Computed values

Task: estimate the rSCAN result for a (001) slab of tetragonal YAgSe₂ in P4̄2₁m (4.3 Å film).
Answer: conduction band minimum below the vacuum level 3.52 eV

Task: estimate the DFT-HSE06 result for a (100) slab of orthorhombic Cd₂SSe in Pmmn (3.9 Å film).
Answer: conduction band minimum below the vacuum level 4.00 eV

Q: What does DFT-HSE06 give for a V_S⁰ center (next to 2 Mo and 1 W) in a sheet of WMoS₂Te₂ (36-atom cell) (remark: doubtful)?
A: The conduction band minimum below the vacuum level is 3.34 eV.

Q: What does HISS give for a (112̄0) slab of trigonal HgZn₂S₃ in P3m1 (7.8 Å film)?
A: The conduction band minimum below the vacuum level is 3.82 eV.

Task: estimate the DFT-r2SCAN result for a (112̄0) slab of trigonal Cd₂HgSe₂Te in P3m1 (8.8 Å film).
Answer: conduction band minimum below the vacuum level 4.20 eV

Q: What does DFT-HSE06 give for a (100) slab of tetragonal AcOCl in P4/nmm (10.5 Å film)?
A: The conduction band minimum below the vacuum level is 1.15 eV.

Task: estimate the HISS+SOC result for the (010) surface of Zn3SeTe2 in Cc (12.6 Å film).
Answer: conduction band minimum below the vacuum level 3.28 eV

Q: What does DFT-HSE06 give for a (100) slab of tetragonal In₄AlP₅ in I4̄m2 (6.1 Å film)?
A: The conduction band minimum below the vacuum level is 4.50 eV.

Task: estimate the DFT-HSE06 result for a (001) slab of monoclinic Ca₂RhF₈ in C2/m (8.5 Å film).
Answer: conduction band minimum below the vacuum level 5.53 eV

Q: What does HSE06+D3 give for a sheet of ZrS2I2 in P-1 (1 layer)?
A: The conduction band minimum below the vacuum level is 4.31 eV.

Task: estimate the r2SCAN+D4 result for a 2D sheet of rhombohedral CaZnAsCl in R3̄m (1 layer).
Answer: conduction band minimum below the vacuum level 3.68 eV

Q: What does DFT-HSE06 give for a (112̄0) slab of rhombohedral CsClF₆ in R3̄ (7.9 Å film)?
A: The conduction band minimum below the vacuum level is 3.45 eV.

Task: estimate the DFT-r2SCAN result for the (010) surface of ScPb2BiO6 in P21/c (5.8 Å film).
Answer: conduction band minimum below the vacuum level 3.63 eV

Q: What does DFT-HSE06 give for a (101̄0) slab of trigonal Pb₂CdSe₃ in P3̄m1 (10.9 Å film)?
A: The conduction band minimum below the vacuum level is 3.87 eV.

Task: estimate the MVS result for a (112̄0) slab of rhombohedral KRhTe₂ in R3m (10.2 Å film).
Answer: conduction band minimum below the vacuum level 3.54 eV

Task: estimate the rev-vdW-DF2 result for a 2D sheet of monoclinic In₃GaTeSe₃ in Pm (2 layers) (remark: doubtful).
Answer: conduction band minimum below the vacuum level 4.46 eV

Task: estimate the r2SCAN+D3(BJ)-ATM result for a (001) slab of orthorhombic Ca₂SiS₄ in Fddd (11.2 Å film).
Answer: conduction band minimum below the vacuum level 3.16 eV

Q: What does DFT-r2SCAN give for the (100) surface of Bi2Se2Te in Immm (8.5 Å film)?
A: The conduction band minimum below the vacuum level is 4.09 eV.

Task: estimate the SCAN+rVV10 result for a (100) slab of orthorhombic AlBP₂ in Pmn2₁ (12.1 Å film).
Answer: conduction band minimum below the vacuum level 3.91 eV

Q: What does DFT-HSE06 give for a (001) slab of tetragonal Ba₂VO₄ in I4/mmm (19.9 Å film) (remark: doubtful: this k-mesh is coarse for a metal)?
A: The conduction band minimum below the vacuum level is 0.66 eV.

Task: estimate the r2SCAN+rVV10 result for the (010) surface of InAlSe2 in C2/c (12.1 Å film).
Answer: conduction band minimum below the vacuum level 5.23 eV

Task: estimate the DFT-r2SCAN result for the (110) surface of Cs2KInCl6 in Fm-3m (15.4 Å film).
Answer: conduction band minimum below the vacuum level 2.82 eV

Task: estimate the HISS+SOC result for a (112̄0) slab of rhombohedral Zn₅S₂SeTe₂ in R3m (6.0 Å film).
Answer: conduction band minimum below the vacuum level 3.07 eV

Q: What does DFT-HSE06 give for a (010) slab of monoclinic CdSiPAs in Cc (8.1 Å film)?
A: The conduction band minimum below the vacuum level is 4.13 eV.

Task: estimate the DFT-PBEsol result for a (001) slab of orthorhombic BiF₂Cl in Cmcm (14.3 Å film).
Answer: conduction band minimum below the vacuum level 4.63 eV

Task: estimate the mBEEF result for a (110) slab of tetragonal Cs₅HBr₄ in I4/mmm (10.7 Å film).
Answer: conduction band minimum below the vacuum level 0.94 eV

Q: What does PBEsol+D3 give for a V_Te⁰ center (next to 3 Pb) in a sheet of PbZnTe₂ (36-atom cell) (remark: doubtful)?
A: The conduction band minimum below the vacuum level is 4.56 eV.

Task: estimate the DFT (LDA) result for a (010) slab of orthorhombic Al₂BiSbO₈ in Cmmm (9.8 Å film).
Answer: conduction band minimum below the vacuum level 7.12 eV

Task: estimate the OFR2 result for a (010) slab of orthorhombic Sr₂PdO₄ in Pbam (4.9 Å film).
Answer: conduction band minimum below the vacuum level 2.60 eV

Q: What does DFT (LDA) give for the (100) surface of ScCuOS in P4/nmm (3.6 Å film)?
A: The conduction band minimum below the vacuum level is 3.49 eV.

Task: estimate the DFT-HSE06 result for a (010) slab of monoclinic LaSeO₃F in P2₁/m (14.7 Å film) (remark: doubtful: the cells may differ in a second way, such as a distortion that only some of them made, so their differences needn't come from the stated change).
Answer: conduction band minimum below the vacuum level 1.73 eV

Task: estimate the DFT-PBEsol result for a (010) slab of orthorhombic Sr₂ZrO₄ in Pbam (10.2 Å film).
Answer: conduction band minimum below the vacuum level 1.36 eV